First-principles data

According to DFT-r2SCAN, GaN4Na4V (I222, No. 23) has a theoretical smallest valence-to-conduction band separation at the same k-point of 2.09 eV.

At the DFT-HSE06 level, CaMgO6Si2 diopside shows a theoretical smallest valence-to-conduction band separation at the same k-point of 7.08 eV.